Computed values

We ran PBE on Mn2ZnAl (P4/mmm) (uniaxially strained by -0.8% along [001]) and found that its electronic DOS in a window of about ±0.2 eV centered on the Fermi energy is 0.683 states/eV per atom, its mean Fermi speed is 3.676 10⁵ m/s, its spin polarisation in the vicinity of the Fermi level is -48.36 % and its highest spin moment of any atom is 2.543 μ_B.
We ran PBE on D0a TaNi3 (uniaxially strained by -1.2% along [001]) and found that its electronic DOS in a window of about ±0.2 eV centered on the Fermi energy is 0.613 states/eV per atom.
When MgIn3 (Pm-3m) is calculated with PBE+SOC, the electronic DOS in a window of about ±0.2 eV centered on the Fermi energy is 0.388 states/eV per atom and the mean Fermi speed is 12.84 10⁵ m/s.
When Ca2MgPbGe2 (P-4m2) (+2.4% biaxial strain in the (110) plane) is calculated with r2SCAN (remark: doubtful), the electronic DOS in a window of about ±0.2 eV centered on the Fermi energy is 0.157 states/eV per atom.
We ran r2SCAN on Ti3Ir (Pm-3n) (constrained to the Ti3Hg lattice) and found that its electronic DOS in a window of about ±0.2 eV centered on the Fermi energy is 1.404 states/eV per atom.
When TaSi3C4 (Pm) (on the lattice of GeSi3C4) is calculated with PBEsol, the electronic DOS in a window of about ±0.2 eV centered on the Fermi energy is 0.330 states/eV per atom.
We ran PW91 on Cs2BaZrS4 (P-3m1) (at 1 GPa) and found that its electronic DOS in a window of about ±0.2 eV centered on the Fermi energy is 0.973 states/eV per atom.
When RuPt (R-3m) is calculated with r2SCAN, the electronic DOS in a window of about ±0.2 eV centered on the Fermi energy is 1.364 states/eV per atom and the mean Fermi speed is 4.483 10⁵ m/s.
When purple plague (AuAl2) (Fm-3m) is calculated with LDA (VWN)+SOC, the electronic DOS in a window of about ±0.2 eV centered on the Fermi energy is 0.296 states/eV per atom and the mean Fermi speed is 10.28 10⁵ m/s.
When Fe3PtNi (P4mm) is calculated with PBE, the electronic DOS in a window of about ±0.2 eV centered on the Fermi energy is 0.832 states/eV per atom, the spin polarisation in the vicinity of the Fermi level is -39.87 % and the highest spin moment of any atom is 2.811 μ_B.
We ran LDA on ScTaPd6 (P4/mmm) (uniaxially strained by +1.5% along [001]) (remark: doubtful) and found that its electronic DOS in a window of about ±0.2 eV centered on the Fermi energy is 0.222 states/eV per atom.
We ran PBE on Mn3Co3Pt2 (P4mm) (remark: not the ground state) and found that its electronic DOS in a window of about ±0.2 eV centered on the Fermi energy is 0.951 states/eV per atom, its spin polarisation in the vicinity of the Fermi level is -34.69 % and its highest spin moment of any atom is 3.473 μ_B.
We ran r2SCAN on TaPtGe (P4/nmm) and found that its electronic DOS in a window of about ±0.2 eV centered on the Fermi energy is 0.640 states/eV per atom.
When 1T-PdTe2 is calculated with r2SCAN, the electronic DOS in a window of about ±0.2 eV centered on the Fermi energy is 0.455 states/eV per atom.
Experiment gives Cu (Fm-3m) a shear modulus of 47 GPa (298 K), a Young's modulus of 130 GPa (fcc, 298 K), a C11 of 168.4 GPa (fcc) and a C12 of 121.4 GPa (cubic, single crystal, 298 K). We ran PBEsol on Cu (Fm-3m) and found that its electronic DOS in a window of about ±0.2 eV centered on the Fermi energy is 0.298 states/eV per atom, its mean Fermi speed is 10.94 10⁵ m/s, its G_VRH is 58.52 GPa, its E_VRH is 157.1 GPa, its stiffness matrix element C11 is 205.5 GPa and its stiffness matrix element C12 is 145.8 GPa.
We ran GFN1-xTB (tight binding) on AlB3N3P (P3m1) and found that its electronic DOS in a window of about ±0.2 eV centered on the Fermi energy is 0.059 states/eV per atom.